formula, space group, method, remark, result
tetragonal PdRhMg₄, P4/mmm, HSE, -, calculated band gap 0.0 eV
tetragonal V₃S₂, I4/mmm, r2SCAN+rVV10, -, density of states within about 0.2 eV of the Fermi level 0.633 states/eV per atom
monoclinic FeMn₂CrTi₂, C2/m, PBEsol+SOC, doubtful, net moment 0.5 μB per atom
tetragonal CeNI, P4/nmm, r2SCAN+D3(BJ), -, energy of formation -1.9 eV per atom